Simulation summary

crystal & space group & method & E$_{form}$ [eV/atom] & experimental value \\
\hline
HSi$_{2}$O$_{3}$F$_{3}$ & P3, trigonal & DFT (r2SCAN) & -2.79 & - \\
In$_{2}$SrGeO$_{6}$ & Cmc2$_{1}$, orthorhombic & DFT (r2SCAN) & -2.07 & - \\
Sn$_{3}$Hf$_{5}$Ba & Pbcm, orthorhombic & DFT (r2SCAN) & -0.34 & - \\
Cr$_{2}$As & P4/nmm, tetragonal & r2SCAN+rVV10 & -0.20 & - \\
La2CoTiS5 & P21/c & r2SCAN+rVV10 & -1.90 & - \\
Mo$_{3}$IrTe$_{5}$ & P1, triclinic & r2SCAN+rVV10 & -0.22 & - \\
Sn$_{4}$C & P-3m1, trigonal & DFT (r2SCAN) & 0.05 & - \\
IrGa$_{2}$O$_{5}$ & P2/m, monoclinic & r2SCAN+rVV10 & -1.64 & - \\
Ga$_{2}$Th$_{3}$S$_{2}$ & R-3m, rhombohedral & DFT (r2SCAN) & -1.46 & - \\
In$_{4}$Ba$_{6}$NOClF$_{24}$ & Pm, monoclinic & DFT (r2SCAN) & -3.24 & - \\
Sb$_{2}$O & R-3m, rhombohedral & r2SCAN+rVV10 & -0.34 & - \\
Sn$_{2}$Cr$_{2}$Ti$_{4}$Ge$_{3}$ & Ibam, orthorhombic & DFT (r2SCAN) & -0.38 & - \\
Ga$_{3}$In$_{4}$Co$_{3}$ & Im-3m, cubic & DFT (r2SCAN) & 0.01 & - \\
Al7Te10 & R32 & r2SCAN+rVV10 & -0.52 & - \\
Ag$_{2}$Cr$_{5}$V$_{3}$ & P4mm, tetragonal & DFT (r2SCAN) & 0.11 & - \\
Bi$_{3}$Pd$_{5}$Sc$_{2}$ & C2/c, monoclinic & r2SCAN+rVV10 & -0.55 & - \\
PX-phase lead(II) titanate & - & DFT (r2SCAN) & -2.54 & PbTiO3 (distorted CaTiO3 type, P4mm): formation enthalpy -286.5 kcal/mol, or -2.485 eV/atom (298 K) \\
WHfO$_{5}$ & P4/nmm, tetragonal & r2SCAN+rVV10 & -2.87 & - \\
Ni$_{9}$N & P-31m, trigonal & DFT (r2SCAN) & 0.07 & - \\
SnZnSiO$_{5}$ & P-1, triclinic & r2SCAN+rVV10 & -2.26 & - \\
CrMnBaO$_{6}$ & P1, triclinic & r2SCAN+U & -2.21 & - \\
Mn$_{5}$Sc$_{2}$ & P1, triclinic & DFT (r2SCAN) & -0.11 & - \\
ZrMnPd6 & P4/mmm & DFT (r2SCAN) & -0.62 & - \\
Cu$_{5}$ThSb$_{3}$ & P2$_{1}$/m, monoclinic & r2SCAN+rVV10 & -0.28 & - \\
Hf9Zr5Ge2O32 & P-42m & hybrid DFT (HSE06) & -3.36 & - \\
Ta$_{4}$Si & P4$_{2}$/m, tetragonal & DFT (r2SCAN) & -0.26 & - \\
TcCCl7 & C2/m & r2SCAN+rVV10 & -0.70 & - \\
Sc$_{2}$Mg$_{2}$Te$_{5}$ & Cm, monoclinic & r2SCAN+rVV10 & -1.24 & - \\
Ni3Pd2 & R-3m & DFT-PBEsol & 0.08 & - \\
Zn$_{4}$YGe$_{2}$ & Cmc2$_{1}$, orthorhombic & DFT (r2SCAN) & -0.22 & - \\
γ-copper monoiodide & - & DFT (r2SCAN) & -0.20 & formation enthalpy -67.8 kJ/mol (marshite, 298 K) \\
Y2FeC & C2/m & DFT (r2SCAN) & -0.07 & - \\